Simulation summary

1. V2Ru3Ir3 (R-3m): optB88-vdW density of states within about 0.2 eV of the Fermi energy 0.835 states/eV per atom
2. CoPd2AuIn2 (P-4m2): HSE06 hybrid DFT calculated electronic band gap 0.00 eV